Calculated properties

a Ge dangling bond (backed by two Ge and one Si) with added SH near the interface of SiO2 on relaxed Si0.25Ge0.75(001), 0.5 Å into the Si0.25Ge0.75 from interface 2 by HSE06 (remark: one site in one model; the passivant also bonds to other atoms; its rebonding leaves an atom further out short of a bond; its depth differs with its charge; this method missed its lab check) => isotropic hyperfine coupling constant A_iso of the 73Ge nucleus with the most spin density, charge state +1 -142.0 MHz
the reaction cyclo[C(CH2CH3)CH2CH2CH2CH]* → cyclo[C(CH2CH3)CH2CH2CHCH]* + H* on Ir(100) by RPBE//rev-vdW-DF2 => forward barrier E_a,fwd, referenced to the adsorbed reactant 0.53 eV, transition-state level on the energy profile, with the gas-phase reactant as zero 0.39 eV
low quartz (SiO2), Re_Si, charge +1, spin 1, about C2 symmetry, nucleus: Si with 4 O at 1.60 to 1.66 Å, 3.21 Å from the atom with the most spin, mean of 2 alike by DD-PBE0 on HSE06 geometries => spin density integrated over the atom's Voronoi cell 0.007 electrons
reactant complex of the gas-phase oxidative addition Mo(EtCp)2 + Si2H6 → Mo(EtCp)2(SiH3)2, total spin 1 by ωB97M-V//ωB97X-D3(BJ) (remark: not checked against measurements) => enthalpy relative to the separated reactants at 298 K -12.1 kJ mol⁻¹
dissociation of adsorbed SiCl4 into adsorbed SiCl3 and adsorbed Cl on the Si-terminated (011) surface of IrSi (b < a < c setting) precovered with 7.6 Si per nm², 1.57 nm² of surface per periodic cell by harmonic transition-state theory on r²SCAN+rVV10//rev-vdW-DF2 (remark: the same calculation in rev-vdW-DF2 missed its lab check on clean surfaces' barriers; the saddle is mainly another motion than the bond's breaking; may be too fast, as any rise to the separated fragments isn't counted) => log10 of the forward rate constant in s⁻¹ at 200 °C 7.5, log10 of the forward rate constant in s⁻¹ at 300 °C 8.3, log10 of the forward rate constant in s⁻¹ at 400 °C 8.9, log10 of the reaction probability per gas-surface collision at 300 °C -3.9
Si(001)-(2×1):H at −1.5% in-plane strain, neutral In atom on Si's site, calculated in a cell of 2.29 square nanometers by HSE06-D3(BJ)//r²SCAN+rVV10 (remark: its electronic state is in doubt; its k-points omit Γ, so the gap may be too wide) => theoretical E_g of the slab (surface states included), In in the sixth atomic layer 0.37 eV, highest occupied level of the slab (with In in the sixth atomic layer, relative to vacuum) -5.10 eV, lowest unoccupied level of the slab (with In in the sixth atomic layer, relative to vacuum) -4.73 eV, theoretical gap of the thin slab with its surface states (with In in the ninth atomic layer) 0.29 eV, highest occupied level of the slab (with In in the ninth atomic layer, relative to vacuum) -5.05 eV, lowest unoccupied level of the slab (with In in the ninth atomic layer, relative to vacuum) -4.76 eV
Ge(111):H (1 H per top Ge), etch step (*Ge)Ge(OH)3 + HF(g) → *GeH + GeF(OH)3(g) (HF breaking the last Ge-Ge back bond; once the site has reacted with 2 H2O), computational cell spanning 1.25 nm² in the surface plane by transition-state theory on HSE06-D3(BJ)//r²SCAN+rVV10 (remark: r2SCAN+rVV10 missed its lab check on barriers) => log10 of the reaction rate per free site in s⁻¹ from the gas phase at 1 Torr and 25 °C -23.5, log10 of the reaction rate per free site in s⁻¹ from the gas phase at 1 Torr and 250 °C -12.4, log10 of the reaction rate per free site in s⁻¹ from the gas phase at 1 Torr and 600 °C -6.4, log base 10 of the per-second reaction rate constant of the adsorbed species at 25 °C -21.1, log base 10 of the per-second reaction rate constant of the adsorbed species at 250 °C -6.7, log base 10 of the per-second reaction rate constant of the adsorbed species at 600 °C 1.0
m-HfO2, La_Hf-Cu_i complex, charge +1, spin 1/2, about C1 symmetry, nucleus: Hf with 7 O at 2.06 to 2.21 Å and 1 Cu at 2.56 Å, 2.56 Å from the atom with the most spin by DD-PBE0 on HSE06 geometries (remark: hardly checked against measurements for such a metal; the isotropic part lacks core polarization) => ¹⁷⁷Hf Fermi contact hyperfine interaction -5.41 MHz, ¹⁷⁷Hf dipolar HFC A_dip (A∥ = A_iso + 2A_dip) -0.30 MHz
bare α-Al2O3(0001), reaction SiH2(NEt2)2 → SiH2(NEt2)* + NEt2* (dissociative adsorption), calculated in a cell of 1.37 square nanometers by r²SCAN+rVV10 (remark: the saddle may be that of another motion) => ΔZPE (adsorbed reactants → transition state) -0.04 eV, ΔZPE (separated reactants → transition state) -0.01 eV
gaseous NbF5(PMe3), name: pentafluoro(trimethylphosphine)niobium by ωB97M-V without VV10//ωB97X-D3(BJ) (remark: not checked against measurements) => mean static electronic polarizability ⟨α⟩ 15.7 Å3
amorphous In-Ga-O with In:Ga = 2:1, O atom (neighbours Ga at 1.90 Å (which has 4 O), In at 2.06 Å (4 O), In at 2.16 Å (5 O); 2.0 Å from the defect) at an O vacancy holding one H (charge -1; as H on metal; the missing O was bonded to 3 In and 1 Ga; nearest metals In at 1.9 Å, Ga at 2.1 Å, In at 2.1 Å, In at 2.6 Å and In at 3.3 Å) by r²SCAN ΔSCF (remark: not checked against measurements; a learned potential made the glass; the structure isn't a minimum in HSE06; it may ionize in a larger cell; metals trap two of the electrons, and in HSE06 such forms are almost never as stable as charge +1; without the cell's charged background, about 0.2 eV higher per unit of positive charge) => ΔBE(O 1s) relative to the O mean in the defect-free film 0.16 eV
the reaction 13 Al(CH3CH(CH2)CH3)3(g) + 9 Cu(P(CH3)3)Cp(g) → Cu9Al4(s) + 9 Al(CH3CH(CH2)CH3)2Cp(g) + 21 CH3C(CH2)CH3(g) + 9 P(CH3)3(g) + 21/2 H2(g) by rev-vdW-DF2 (remark: this method missed its lab check, putting depositions too far uphill) => reaction energy (electronic) 5.80 eV, Δ_rG at 200 °C, p_i = 1 bar for every gas -16.22 eV, Δ_rG at 300 °C, p_i = 1 bar for every gas -20.11 eV, Δ_rG at 400 °C, p_i = 1 bar for every gas -24.01 eV
glassy Ga2O3, O atom (bonded to 3 Ga; 3.48 Å from the defect) at interstitial H (charge -1; as a hydroxyl; nearest metals Ga at 2.4 Å, Ga at 2.5 Å, Ga at 2.7 Å, Ga at 3.3 Å and Ga at 3.3 Å) by r2SCAN (remark: such values missed their lab check; a learned potential made the glass; metals trap two of the electrons; includes a lasting rearrangement of the glass) => NQCC C_Q for ¹⁷O 4.73 MHz, electric-field-gradient (EFG) asymmetry η 0.37
zincite (ZnO), Cu_Zn-N_O complex, charge +3, spin 1/2, about Cs symmetry, nucleus: O with 1 N at 1.25 Å, 1.25 Å from the atom with the most spin by r²SCAN on HSE06 geometries (remark: may be spin-contaminated) => eQV_zz/h at the ¹⁷O nucleus -7.32 MHz, spin density integrated over the atom's Voronoi cell 0.333 electrons
clean Cu(100) surface, N atom (in C2H6N; bonded to 2 C, and to 2 Cu of the surface) of the adsorbed product of the step Ti(NMe2)4 → Ti(NMe2)3* + NMe2*, areal coverage of 0.99 per square nanometer by RPBE ΔSCF on r²SCAN+rVV10 geometries (remark: its lab check passed, but had no case like this; the product may have lower forms) => binding energy of the N 1s photoemission line (zero at the Fermi level, calibrated using one measured line) 397.88 eV
MoO2I2* → MoOI2* + O* on Mo(321) already carrying 5.4 × 10¹⁴ Si adatoms/cm², 1.11 nm² of surface per periodic cell by harmonic transition-state theory on optB88-vdW//rev-vdW-DF2 (remark: the same calculation in rev-vdW-DF2 missed its lab check on clean surfaces' barriers; it may split as it lands; may be too fast, as any rise to the separated fragments isn't counted) => log10 of the forward rate constant in s⁻¹ at 200 °C 9.4, log10 of the forward rate constant in s⁻¹ at 300 °C 10.0, log10 of the forward rate constant in s⁻¹ at 400 °C 10.4
Ti_i in amorphous HfSiO4, averaged over the lowest-energy site in each cell by r²SCAN+rVV10 on r²SCAN geometries (remark: not checked against measurements; a learned potential made the glass) => charge-state transition level (4+/3+) referenced to the VBM 1.88 eV, charge-state transition level (3+/2+) referenced to the VBM 2.57 eV, charge-state transition level (2+/0) referenced to the VBM 3.54 eV
isolated Pt adatom on H-passivated Si(111) with one H per top-layer Si atom by transition-state theory on r²SCAN+rVV10 (remark: this method missed its lab check on barriers; it lies within the top layers, so is no ordinary adatom; the saddle lies beneath the surface) => per-path rate constant for hopping in the lowest-barrier direction at 25 °C 30000 s⁻¹, per-path rate constant for hopping in the lowest-barrier direction at 100 °C 1.2e+06 s⁻¹, per-path rate constant for hopping in the lowest-barrier direction at 250 °C 8.4e+07 s⁻¹, per-path rate constant for hopping in the lowest-barrier direction at 400 °C 8.7e+08 s⁻¹
phosphorus on the silicon site near the interface of nitrided SiO2 on 4H-SiC(11-20), 2.2 Å deep in the 4H-SiC, measured from interface 1 by HISS (remark: one site in one model; one charge is only metastable; the same calculation in HSE06 missed its lab check) => thermodynamic charge-state transition energy (+1/-1) measured from the valence band top of 4H-SiC 3.82 eV
zinc-blende GaP, Nb_Ga, μ_tot(q = +1) = 1 μB, μ_tot(q = 0) = 2 μB by r2SCAN (remark: such values missed their lab check) => photoluminescence linewidth at 0 K for recombination of a conduction-band electron with the defect in charge state +1 0.13 eV, emission FWHM at 0 K for hole capture in charge state 0 0.13 eV
clean NiSi(010) surface (indexed in Pnma with b as the shortest axis), C atom (bonded to H, 2 C and Zr; one of 5 alike) of intact adsorbed ZrCp(NMe2)3, areal coverage of 0.44 per square nanometer by r²SCAN on r²SCAN+rVV10 geometries (remark: the thin slab distorts; the surface is metastable, as it has a lower form; partly dissociated, with a bond stretched by over 18%; a charge-transfer final state, so the main line may lie higher) => C Bader charge (core-hole state, incl. hole charge) -1.30 e, increase in the adsorbate's Bader electron population with the core hole (an overestimate of the charge transfer) 0.65
amorphous In-Ga-Zn oxide (In:Ga:Zn = 3:2:1), In atom (neighbours O at 2.14, 2.15, 2.16, 2.20, 2.45 and 2.51 Å; nearest metal In at 3.17 Å; 2.19 Å from the defect) at an O vacancy (charge +2; the missing O was bonded to 2 In, 1 Ga and 1 Zn; nearest metals Ga at 2.0 Å, In at 2.1 Å, Zn at 2.2 Å, In at 2.2 Å and In at 3.4 Å) by r2SCAN (remark: not checked against measurements; a learned potential made the glass; without the cell's charged background, about 0.2 eV higher per unit of positive charge; with the core hole its sign may differ) => initial-state contribution to the In 1s binding energy shift from the average over In atoms in the defect-free film 0.42 eV, initial-state In 1s core-level shift (CLS) from the same atom's binding energy in the pristine structure 0.44 eV
AlAs (F-43m), substitutional Cu on the Al site at the Al-core 30° Shockley partial, Burgers vector 1/6⟨112⟩, line along ⟨110⟩, glide plane (111), core structure: glide set, with its core atoms paired along the line, one defect per 16.1 Å of line by HSE06 on r²SCAN geometries (remark: the same calculation in r2SCAN missed its lab check in Si) => E_b to the dislocation (E_b > 0 attractive), E_F at midgap, q_core = 0, q_bulk = -1 1.57 eV, defect–dislocation binding energy for q = 0, positive for attraction 2.14 eV
amorphous In-Ga-O with In:Ga = 1:5, Ga atom (bonded to 5 O; 3.38 Å from the defect) at an O vacancy (charge +2; the missing O was bonded to 3 Ga; nearest metals Ga at 2.0 Å, Ga at 2.0 Å, Ga at 2.3 Å, Ga at 2.8 Å and Ga at 3.0 Å) by HSE06 on r²SCAN geometries (remark: such values missed their lab check; a learned potential made the glass) => ⁷¹Ga QCC (C_Q) 22.6 MHz